DFT results

S at the Te position in Zn4TeSe3 (P-43m) (1 out of 4) was studied in PBE+D3 (remark: doubtful: it includes the strain energy of another functional's geometry), where its substitutional energy equals -1.28 eV. Within DFT (PBE), Cu at the Hg position (next to 3 Se and 1 Te) in Hg2SeTe (R3m) (1 out of 14) is found to have a substitutional energy of 0.49 eV. Within DFT (r2SCAN), Ca at the Sc position in ScLuSi2O7 (C2) (1 out of 4) (remark: doubtful: it includes the strain energy of another functional's geometry) is found to have a substitutional energy of 4.10 eV. A substitutional Ag dopant in fcc indium (1 out of 27) was studied in PBE+D4 (remark: doubtful: it includes the strain energy of another functional's geometry), where its substitutional energy equals 0.27 eV. Pb substituting for Bi in BiSbBr6 (R3) (1 in 4) was studied in PBE+D3(BJ), where its substitutional energy equals 0.66 eV. Bi at the Sn position in SnNaP (P63mc) (1 out of 8) was studied in DFT (PBE), where its substitutional energy equals 0.84 eV. Bi at the Sr position in cubic perovskite strontium titanate (1 out of 8) was studied in rSCAN (remark: doubtful: it includes the strain energy of another functional's geometry), where its substitutional energy equals 6.20 eV. Within DFT (PBEsol), Ni at the Mn position in cubic perovskite potassium manganese fluoride (Pm-3m) (1 out of 8) is found to have a substitutional energy of 1.56 eV. Within DFT (r2SCAN), Se substituting for P in half-Heusler LiMgP (F-43m) (1 in 16) is found to have a substitutional energy of 0.18 eV. Lu substituting for Y in Ce2YO3 (P-3m1) (1 in 4) was studied in DFT (PBEsol), where its substitutional energy equals 0.24 eV. Pb at the Sn position in tin monophosphide (P-3m1) (1 out of 18) was studied in rev-vdW-DF2 (remark: doubtful: it includes the strain energy of another functional's geometry), where its substitutional energy equals 0.26 eV. Cd at the Na position in cubic Laves phase Au2Na (1 out of 8) was studied in DFT (PBEsol) (remark: doubtful: it includes the strain energy of another functional's geometry), where its substitutional energy equals 0.59 eV. Ge at the P position in Al3PSb2 (I-4m2) (1 out of 5) was studied in PBE+D3 (remark: doubtful: it includes the strain energy of another functional's geometry), where its substitutional energy equals 1.55 eV. Within DFT (PBE), Ge at the Al position in 211 MAX phase AlNb2C (1 out of 8) is found to have a substitutional energy of 0.07 eV. A substitutional Pd dopant in face-centered cubic gold (1 out of 27) was studied in DFT (LDA) (remark: doubtful: it includes the strain energy of another functional's geometry), where its substitutional energy equals -0.50 eV. Within DFT (PBE), Ge at the As position in NbTaAsP (Imm2) (1 out of 9) (remark: doubtful: it includes the strain energy of another functional's geometry) is found to have a substitutional energy of 0.99 eV. Within PET-MAD-S 1.6 (machine-learned potential), Al at the Si position (next to 2 Si, 3 Ti and 4 Zr) in TiZrSi2 (Pmn21) (1 out of 16) is found to have a substitutional energy of 0.80 eV. Within DFT (r2SCAN), B substituting for C (site 4 of 4) in VSi3C4 (P3m1) (1 in 16) (remark: doubtful: it includes the strain energy of another functional's geometry) is found to have a substitutional energy of 1.90 eV. Al at the Si position in 2H-silicon carbide (-0.75% biaxial strain in the (0001) plane, 1/18 doping) was studied in SevenNet-l3i5 (machine-learned potential), where its substitutional energy equals 0.69 eV. P at the Sb position in Al4SbAs3 (P-43m) (1 out of 4) was studied in DFT (PBEsol), where its substitutional energy equals -1.11 eV. Within PET-MAD-S 1.6+D3(BJ) (machine-learned potential), Zn substituting for In in InGaAsBi (R3m) (1 in 7) is found to have a substitutional energy of 0.27 eV. Ga at the Cd position (next to 4 Te) in Cd2Mg2STe3 (Pmm2) (1 out of 8) was studied in MACE-MPA-0 (machine-learned potential), where its substitutional energy equals 0.53 eV. Within DFT (r2SCAN), W at the Ti position in TiHfN2 (Pmmn) (1 out of 8) is found to have a substitutional energy of 3.84 eV. Within DFT (PBEsol), Nb at the Zr position in PbAlRh4Zr2 (R-3m) (1 out of 8) is found to have a substitutional energy of 1.15 eV.